We ran DFT-r2SCAN on Mo3RhPt2 (P4/mmm, #123) and found that its density of states N(E) averaged over approximately EF ± 0.2 eV is 0.656 states/eV per atom, its intraband plasma frequency ωp (isotropic average) is 5.926 eV, its Drude ħω_p (ab-plane component) is 6.423 eV, its free-carrier plasma energy in the c direction is 4.781 eV, its orientationally averaged ρλ figure of merit is 9.330 10⁻¹⁶ Ω m² and its product of resistivity and electron mean free path in the ab plane is 7.828 10⁻¹⁶ Ω m².

When ScAu4In (Cmmm, #65) (constrained to the YAu4In lattice) is calculated with optB86b-vdW, the density of states N(E) averaged over approximately EF ± 0.2 eV is 0.371 states/eV per atom.

We ran DFT-PBEsol on Fr2WOCl5 (I4mm, #107) ((001) plane strained biaxially by +3%) (remark: doubtful: the average over energy may be far from the value at the Fermi level itself, and can even change the other way) and found that its density of states N(E) averaged over approximately EF ± 0.2 eV is 0.526 states/eV per atom.

We ran HSEsol+SOC on Cr3Si-type Ti3Pt ((111) plane strained biaxially by +2%) and found that its density of states N(E) averaged over approximately EF ± 0.2 eV is 0.776 states/eV per atom, its E_strained − E_unstrained is 7.083 meV atom⁻¹ and its ⟨σ∥⟩ (tension positive) is 3.878 GPa.

When Zr2VTiSi4 (Pm, #6) is calculated with DFT-PBEsol, the density of states N(E) averaged over approximately EF ± 0.2 eV is 0.520 states/eV per atom, the VRH shear modulus G is 96.04 GPa, the aggregate Young's modulus Y (VRH) is 239.2 GPa, the isotropic Poisson ratio (VRH) is 0.246, the longitudinal sound speed in the polycrystalline material is 7.366 km s⁻¹ and the transverse acoustic velocity vT in polycrystalline form is 4.278 km s⁻¹.

When CdZnPb2Bi4 (I-4) is calculated with DFT-PBEsol, the density of states N(E) averaged over approximately EF ± 0.2 eV is 0.222 states/eV per atom, the VRH shear modulus G is 10.48 GPa, the aggregate Young's modulus Y (VRH) is 28.65 GPa, the c11 is 43.75 GPa, the c12 is 31.58 GPa and the c13 is 31.51 GPa.

We ran BLYP on SrPt2Hg3 (P6/mmm, #191) ([0001], [11-20] shear strain component = +3.38%) and found that its density of states N(E) averaged over approximately EF ± 0.2 eV is 0.411 states/eV per atom, its E_strained − E_unstrained is 1.651 meV atom⁻¹ and its τ is 0.597 GPa.

When Hf4AlB2Te (P-6m2, #187) (constrained to the Hf4AlC2Te lattice) is calculated with DFT-HSE06, the density of states N(E) averaged over approximately EF ± 0.2 eV is 0.343 states/eV per atom.